Computed values

Q: What does r²SCAN give for Ge$_5$Mn$_2$Ti$_4$ (space group Ibam, orthorhombic)?
A: The density is 6.64 g/cm³, the energy above competing phases is 16 meV/atom, the cohesive energy is 4.60 eV/atom and the states at Fermi level is 0.50 per eV per atom.

Task: estimate the r²SCAN+rVV10 result for potassium arsenide (K$_3$As) (space group P6$_3$/mmc, hexagonal).
Answer: density 2.19 g/cm³, energy above competing phases -95 meV/atom and cohesive energy 1.93 eV/atom
When it is measured, the density is 2.14 g/cm³ (hexagonal, calculated density).

Task: estimate the r²SCAN+U result for Cr$_2$NbO$_6$ (space group Pbcn, orthorhombic).
Answer: density 5.23 g/cm³, energy above competing phases 18 meV/atom and states at Fermi level 0.21 per eV per atom

Q: What does r²SCAN give for AlCrN$_4$Zn$_3$ (space group R3m, rhombohedral)?
A: The density is 5.17 g/cm³, the energy above competing phases is 205 meV/atom, the cohesive energy is 3.79 eV/atom and the states at Fermi level is 0.07 per eV per atom.

Q: What does r²SCAN give for CoPd$_5$Ti$_2$ (space group Cmcm, orthorhombic)?
A: The density is 9.92 g/cm³, the cohesive energy is 4.85 eV/atom and the states at Fermi level is 0.485 per eV per atom.

Q: What does r²SCAN give for Be$_3$MgO$_4$ (space group P2$_1$, monoclinic)?
A: The density is 3.06 g/cm³, the energy above competing phases is 61 meV/atom and the cohesive energy is 5.97 eV/atom.

Task: estimate the r²SCAN result for AsCdNa (space group P4/nmm, tetragonal).
Answer: density 4.94 g/cm³, energy above competing phases 24 meV/atom and cohesive energy 2.16 eV/atom

Q: What does r²SCAN give for InN$_2$Y (space group P-3m1, trigonal)?
A: The density is 6.92 g/cm³, the energy above competing phases is 308 meV/atom and the cohesive energy is 4.75 eV/atom.

Q: What does r²SCAN give for AlCu$_3$O$_6$ (space group P-1, triclinic)?
A: The density is 4.67 g/cm³, the energy above competing phases is 169 meV/atom and the cohesive energy is 4.36 eV/atom.

Q: What does r²SCAN+rVV10 give for S$_5$Sb$_2$Zn$_2$ (space group Cmc2$_1$, orthorhombic)?
A: The density is 4.44 g/cm³, the energy above competing phases is 30 meV/atom and the cohesive energy is 3.28 eV/atom.

Q: What does r²SCAN+U give for β-iron(II) molybdate?
A: The density is 4.33 g/cm³ and the energy above competing phases is 19 meV/atom.
When it is measured, the density is 4.368 g/cm³ (β (MnMoO4 type, monoclinic), X-ray density).

Q: What does r²SCAN+rVV10 give for BeGe$_2$P$_2$ (space group C2, monoclinic)?
A: The density is 3.91 g/cm³, the energy above competing phases is 26 meV/atom and the cohesive energy is 4.07 eV/atom.

Task: estimate the r²SCAN result for B$_2$O$_6$ScY (space group P-1, triclinic).
Answer: density 4.09 g/cm³ and energy above competing phases 20 meV/atom

Task: estimate the r²SCAN result for Cr$_7$N (space group P4/mmm, tetragonal).
Answer: density 5.82 g/cm³, energy above competing phases 280 meV/atom, cohesive energy 3.59 eV/atom and states at Fermi level 0.28 per eV per atom

Task: estimate the r²SCAN result for AlAu (space group Pnma, orthorhombic).
Answer: density 10.77 g/cm³, energy above competing phases 5 meV/atom, cohesive energy 3.91 eV/atom and states at Fermi level 0.23 per eV per atom
As measured, AlAu (monoclinic B31, P21/m) has a density of 10.7 g/cm³.

Task: estimate the r²SCAN result for paratellurite (tellurium dioxide).
Answer: density 5.86 g/cm³, energy above competing phases -63 meV/atom and cohesive energy 3.71 eV/atom
In experiments on TeO2 (P41212), the density is 6.018 g/cm³ (paratellurite, X-ray) and the cohesive energy is 3.57 eV per atom (heats of formation).